Computed values

Crystal, Symmetry, Case, Functional, Remark, Result, lab value
CdBeZn2S4, "P3m1, trigonal", -, r2SCAN, without LO-TO splitting, maximum zone-center phonon frequency (no LO-TO splitting) 590 cm^-1, -
SrCaMgPAs, Cmc21, at 1 GPa, HSE06, without LO-TO splitting, maximum zone-center phonon frequency (no LO-TO splitting) 346 cm^-1, -
Ge4S7Te, "Pm, monoclinic", -, r2SCAN+D3(BJ), -, d_avg (Ge site to first-shell neighbours) 2.426 angstrom, -
Ca2IrPtN2, "Pmmm, orthorhombic", -, mBEEF, -, N(E) within ~0.2 eV of EF 0.273 states/eV per atom, -
SrO, P63mc, -, HSE06, -, calculated band gap 3.91 eV, SrO (Fm-3m): band gap 5.77 eV
CaZrIr2Al, "I-4m2, tetragonal", -, WC, -, ΔHf -0.70 eV atom⁻¹, -
Ag2AlBS4, "I-4, tetragonal", -, LAK, -, calculated band gap 2.97 eV, -
Zr2As, "I4/mmm, tetragonal", "ε_[001] = +1%, uniaxial", PET-OMAD-S (machine-learned potential), without LO-TO splitting, maximum zone-center phonon frequency (no LO-TO splitting) 281 cm^-1, -
Ni3In2Ge, "P6/mmm, hexagonal", -2.4% biaxial (11-20) strain at constant perpendicular cell length, r2SCAN, -, "N(E) within ~0.2 eV of EF 0.513 states/eV per atom; strain energy Es 17.46 meV atom⁻¹; average in-plane normal stress (+ tensile, − compressive) -7.701 GPa", -
LaNiSi2, "R3m, rhombohedral", lattice parameters set to SrNiSi2 values, PBEsol, -, N(E) within ~0.2 eV of EF 0.574 states/eV per atom; average Fermi velocity 3.520 10⁵ m/s; isotropically averaged Drude plasma energy 3.512 eV; free-carrier plasma energy in the ab plane 3.799 eV; c-axis unscreened plasma energy 2.853 eV; direction-averaged ρλ 17.74 10⁻¹⁶ Ω m², -
Zr2Se3Te, "P3m1, trigonal", -, rVV10, -, volume 27.4 Å³ per atom, -
MgTiAgIn, "P4mm, tetragonal", -, r2SCAN, -, (ρλ)_ab 14.07 10⁻¹⁶ Ω m²; out-of-plane (c-axis) ρλ product 12.71 10⁻¹⁶ Ω m², -